RhCuAl₂ (#225)
functional: r²SCAN
density of states within about 0.4 eV of the Fermi level: 0.356 states/eV per atom

La₂RhBi₄ (#115), neutral point defect Laᵢ, cell size N_atoms = 28
functional: HSE06
density of states within about 0.4 eV of the Fermi level: 0.441 states/eV per atom

Ca₂PdCuP₂ (#187), point defect Pt_Pd, 1 in every 4 substituted
functional: MS-PBEl
remark: doubtful
density of states within about 0.4 eV of the Fermi level: 0.246 states/eV per atom

PtTe2 (P-3m1), Ta substituting for Pt, 1 in 9
functional: HSE06
remark: doubtful: it relaxed to a cell whose proportions differ from the given one's by over 8%
density of states within about 0.4 eV of the Fermi level: 0.282 states/eV per atom

Ti₂CoCu₃Al₂ (#6), point defect Hg_Al (5-fold site), 1 in every 8 substituted
functional: rev-vdW-DF2
density of states within about 0.4 eV of the Fermi level: 0.705 states/eV per atom

1T-TiS₂ (#164)
functional: rVV10
density of states within about 0.4 eV of the Fermi level: 0.251 states/eV per atom

ordered W₀.₅Mo₀.₅Ge₀.₅Si₁.₅ (#123), neutral point defect V_Si (next to 1 Mo, 5 Si and 4 W), cell size N_atoms = 48
functional: r2SCAN+SOC
density of states within about 0.4 eV of the Fermi level: 0.249 states/eV per atom

Ba₂SrAg₆ (#191), point defect Pb_Ag, 16.7% Pb-doped
functional: TASK
density of states within about 0.4 eV of the Fermi level: 0.516 states/eV per atom

Ti₄WIn₃ (#123), neutral point defect W_In (13-fold site), cell size N_atoms = 32
functional: r²SCAN
density of states within about 0.4 eV of the Fermi level: 0.706 states/eV per atom

Sc4AgAl3 (Pmmm), neutral Sc-on-Al antisite (site 1 of 2), 32-atom cell
functional: r²SCAN
density of states within about 0.4 eV of the Fermi level: 0.750 states/eV per atom

Sc₆IrTe₂ (#157), point defect P_Te, 1 in every 12 substituted
functional: r²SCAN
density of states within about 0.4 eV of the Fermi level: 0.865 states/eV per atom

Ca₂Ni₃ZnSi₄ (#115), neutral point defect V_Si (site 2 of 3), cell size N_atoms = 30
functional: r²SCAN
density of states within about 0.4 eV of the Fermi level: 0.471 states/eV per atom

Mg₂Pt₅Sb (#55), point defect Pb_Sb, 1 in every 4 substituted
functional: r²SCAN
density of states within about 0.4 eV of the Fermi level: 0.314 states/eV per atom

ordered Ge₁.₅Si₁.₅C (#25), neutral point defect V_Si (site 2 of 3), cell size N_atoms = 32
functional: PBEsol+D3
density of states within about 0.4 eV of the Fermi level: 0.145 states/eV per atom

Ba₃In₃Ga₂ (#194), neutral point defect V_Ba (14-fold site), cell size N_atoms = 32
functional: HISS
density of states within about 0.4 eV of the Fermi level: 0.421 states/eV per atom

BaCu₆As₂ (#123), point defect P_As, 1 in every 8 substituted
functional: r2SCAN+SOC
density of states within about 0.4 eV of the Fermi level: 0.276 states/eV per atom

PtPdAl (Pnma), neutral Al vacancy, 24-atom cell
functional: OFR2
density of states within about 0.4 eV of the Fermi level: 0.384 states/eV per atom

Mg₂PtGaO₆ (#146), neutral point defect V_O (site 1 of 2), cell size N_atoms = 40
functional: r²SCAN
density of states within about 0.4 eV of the Fermi level: 0.378 states/eV per atom

Cr3Si-type Mo₃Si, point defect Au_Si, 1 in every 8 substituted
functional: BLYP
density of states within about 0.4 eV of the Fermi level: 0.500 states/eV per atom

TaCu4Zn5 (P4/mmm), neutral Cu-on-Ta antisite, 40-atom cell
functional: r²SCAN
density of states within about 0.4 eV of the Fermi level: 0.294 states/eV per atom

GeSbTe₃, point defect S_Te (next to 1 Ge and 2 Sb) in a sheet, 4.17% S-doped
functional: r2SCAN+SOC
density of states within about 0.4 eV of the Fermi level: 0.473 states/eV per atom

Mg2VO4 (Fd-3m), Mn substituting for Mg, 1 in 8
functional: r²SCAN
remark: doubtful: this method may have relaxed the cell to another structure than the given one
density of states within about 0.4 eV of the Fermi level: 0.245 states/eV per atom

Y₃Tl (#166), point defect In_Tl, biaxial ε_∥ = +0.75% on (111), doping level 1/9
functional: GGA-PBEsol
density of states within about 0.4 eV of the Fermi level: 1.222 states/eV per atom

Zr₂CrWTa₄C₈ (#2)
functional: r²SCAN
density of states within about 0.4 eV of the Fermi level: 0.297 states/eV per atom
spin polarisation near the Fermi level: -1.84 %
largest spin moment on one atom: 2.386 μB
energy of mixing from ZrCrTa2C4 and ZrWTa2C4 in the C2/m structure: -4.445 meV/atom